DFT results

- monoclinic CsLiPbSe₂ [No. 12]: r2SCAN+rVV10 electron density of states mass 0.59 m_e, effective density of conduction states at 300 K 1.1e+19 per cm³, distance to the next conduction band 0.63 eV, hole mass 2.1 m_e, hole density of states mass 5.6 m_e, effective density of valence states at 300 K 3.3e+20 per cm³